| crystal | space group | system | theory | remark | result |
|---|---|---|---|---|---|
| MoCo | Pmma | - | DFT (LDA) | - | density of states within about 0.4 eV of the Fermi energy 0.951 states/eV per atom |
| FeCo$_{2}$Ni$_{9}$ | No. 123 | at 2 gigapascals | HSEsol | - | density of states within about 0.4 eV of the Fermi energy 0.289 states/eV per atom; spin polarization near E$_{F}$ -24.28 %; maximum site-projected spin moment 3.443 μB |
| Y5ScNi2Zn4 | C2/m | +3% biaxial strain in the (001) plane | r2SCAN+rVV10+SOC | - | density of states within about 0.4 eV of the Fermi energy 0.656 states/eV per atom |
| GdScCu4 | Pmma | - | DFT-r2SCAN | - | density of states within about 0.4 eV of the Fermi energy 0.626 states/eV per atom; spin polarization near E$_{F}$ 3.28 %; maximum site-projected spin moment 6.885 μB |
| ordered HfTaTe$_{0.25}$Se$_{0.75}$ | No. 107 | - | BEEF-vdW | - | density of states within about 0.4 eV of the Fermi energy 0.619 states/eV per atom |
| LuNi$_{6}$Se$_{8}$ | No. 225 | in the unit cell of LuCu$_{6}$Se$_{8}$ | DFT-PBEsol | - | density of states within about 0.4 eV of the Fermi energy 1.095 states/eV per atom |
| ScTi$_{5}$N$_{6}$ | No. 12 | - | WC | - | density of states within about 0.4 eV of the Fermi energy 0.386 states/eV per atom |
| ZnVAlO$_{4}$ | No. 74 | ferromagnetic (110) planes stacked antiferromagnetically | DFT-r2SCAN | - | density of states within about 0.4 eV of the Fermi energy 0.411 states/eV per atom; maximum site-projected spin moment 1.784 μB |
| Mn6Fe3Co2Ni | Cm | Cm order with 67% unlike pairs | DFT-HSE06 | - | density of states within about 0.4 eV of the Fermi energy 0.802 states/eV per atom |
| SnNb$_{3}$Se$_{6}$Te$_{2}$ | No. 156 | at 4.5 gigapascals | rev-vdW-DF2 | - | density of states within about 0.4 eV of the Fermi energy 0.550 states/eV per atom |
| Mn$_{2}$IrCo$_{2}$CuAl$_{2}$ | No. 115 | P$\bar{4}$m2 site ordering, fraction of unlike pairs = 67% | DFT-PBEsol | - | density of states within about 0.4 eV of the Fermi energy 0.602 states/eV per atom; spin polarization near E$_{F}$ 27.55 %; maximum site-projected spin moment 3.022 μB; ΔE relative to the P$\bar{4}$m2 ordered structure (100% unlike pairs) 5.178 meV/atom |
| Mn$_{3}$Hg$_{3}$S$_{4}$Te$_{2}$ | No. 156 | - | DFT-r2SCAN | - | density of states within about 0.4 eV of the Fermi energy 0.053 states/eV per atom; spin polarization near E$_{F}$ 17.36 %; maximum site-projected spin moment 4.472 μB |
| LuScNb2Si2 | P21/m | - | DFT-PBEsol | - | density of states within about 0.4 eV of the Fermi energy 0.721 states/eV per atom |
| FeCoAl$_{2}$ | No. 141 | - | DFT (LDA) | - | density of states within about 0.4 eV of the Fermi energy 0.790 states/eV per atom; spin polarization near E$_{F}$ -28.13 %; G$_{VRH}$ 127.1 GPa; Young's modulus (Voigt–Reuss–Hill average) 316.6 GPa; largest normal-mode wavenumber at the simulation cell's Brillouin-zone center 415.7 cm^-1; maximum site-projected spin moment 0.429 μB |
| LaMnPtGe$_{2}$ | No. 119 | (001) in-plane biaxial strain of -3% | mBEEF | - | density of states within about 0.4 eV of the Fermi energy 0.438 states/eV per atom; maximum site-projected spin moment 3.848 μB |
| GdLa$_{3}$O | No. 123 | - | DFT-HSE06 | - | density of states within about 0.4 eV of the Fermi energy 0.736 states/eV per atom; G$_{VRH}$ 27.57 GPa; Young's modulus (Voigt–Reuss–Hill average) 69.44 GPa; elastic modulus C$_{11}$ 67.42 GPa; elastic modulus C$_{12}$ 38.84 GPa; elastic modulus C$_{13}$ 36.32 GPa |
| NbCoGe | No. 62 | - | vdW-DF2 | - | density of states within about 0.4 eV of the Fermi energy 0.621 states/eV per atom |
| Ni$_{6}$HfGe$_{4}$ | No. 187 | - | vdW-DF-cx | - | density of states within about 0.4 eV of the Fermi energy 0.503 states/eV per atom |
| Pt$_{2}$BiN$_{3}$ | No. 4 | - | DFT-HSE06 | - | density of states within about 0.4 eV of the Fermi energy 0.108 states/eV per atom |
| Sn$_{6}$Se$_{5}$S | No. 189 | - | DFT-PBEsol | - | density of states within about 0.4 eV of the Fermi energy 0.214 states/eV per atom |
| In$_{2}$Au$_{4}$SbBi | No. 22 | - | rMS-RPBEl | doubtful | density of states within about 0.4 eV of the Fermi energy 0.401 states/eV per atom |
| ZrMo$_{3}$S$_{8}$ | No. 44 | (010) in-plane biaxial strain of +1% | r2SCAN+D3(BJ) | doubtful: the average over energy may be far from the value at the Fermi level itself, and can even change the other way | density of states within about 0.4 eV of the Fermi energy 0.273 states/eV per atom |
| Zr$_{6}$CN$_{5}$ | No. 12 | ε_[010] = -1%, uniaxial | DFT-PBEsol | - | density of states within about 0.4 eV of the Fermi energy 0.283 states/eV per atom; E(ε) − E(0) 1.562 meV/atom; uniaxial stress (tension positive) -3.997 GPa |
| Y$_{2}$Cu$_{4}$Bi$_{5}$ | No. 139 | in the unit cell of Y$_{2}$Cu$_{4}$Sb$_{5}$ | r2SCAN+rVV10 | - | density of states within about 0.4 eV of the Fermi energy 0.270 states/eV per atom |